rhombohedral perovskite LaAlO₃, La-site Sr (SrLa) / HSE (remark: shallow levels aren't counted) / highest charge state in which the defect is stable 1 e / lowest charge at which the defect is stable -1 e